We ran rev-vdW-DF2 on an adlayer of N(CH3)2 on Si-terminated NiSi2(111) (1.15 nm² cell) and found that its work function (3.5 per nm²) is 3.80 eV, its mean Bader charge per adsorbate (3.5 per nm²) is -0.73 e, its work function (4.3 per nm²) is 3.72 eV, its mean Bader charge per adsorbate (4.3 per nm²) is -0.74 e, its work function (5.2 per nm²) is 3.65 eV and its mean Bader charge per adsorbate (5.2 per nm²) is -0.73 e. When interstitial B in In3AlAs4 (P-43m) (an ordered alloy) is calculated with HSE06 + a hydrogenic model with r²SCAN's band mass (remark: a lower state may be missing; spin-orbit coupling matters here, and is left out; this method missed its lab check), the transition level above valence band (+1/0) is 1.04 eV and the transition level below conduction band (+1/0) is 0.00 eV. We ran one-shot HSE06 on r²SCAN+rVV10 orbitals and geometries on an isolated slab with 6 metal-atom layers built from bulk ferroelectric Pca21 Hf0.5Zr0.5O2 in the (111) orientation (polar axis along c, alternating Hf/Zr layers, 2 OH⁻ added to the positive face and 2 H⁺ to the negative face per 1×2 cell (91 Å²)) (remark: this method missed its lab check; sensitive to the arrangement of H; the k-mesh can miss a band edge) and found that its ionisation energy (from the bulk band edge, polarization's positive face) is 7.77 eV and its ionisation energy (from the bulk band edge, polarization's negative face) is 7.13 eV. When the gas-phase dissociative electron attachment e⁻ + TiCpBr → TiBr + Cp⁻ is calculated with PBE0-D3(BJ)//ωB97X-D3(BJ) (remark: not checked against measurements), the thermochemical threshold energy at 0 K is 2.82 eV.